DFT results

Q: What does HSE06 + one-dimensional multiphonon theory give for a Mo substitutional on Ti in rutile (titanium(IV) oxide) (total magnetization (μB): 1 for q = +1, 2 for q = 0) (remark: depends on the cell's size; the host also self-traps holes; depends on where the coupling is taken; such values missed their lab check badly, and real capture can be far faster)?
A: The direct multiphonon hole capture cross-section at 300 K, charge state 0 is 1.3e-22 cm², the direct multiphonon hole capture cross-section at 150 K, charge state 0 is 3e-23 cm², the direct multiphonon hole capture cross-section at 450 K, charge state 0 is 6.9e-22 cm², the C_p (300 K, direct multiphonon capture, defect charge q = 0 before capture) is 9.1e-16 cm³/s and the thermal activation energy of σ_p near 300 K, hole capture by the defect in charge state 0 is 0.09 eV.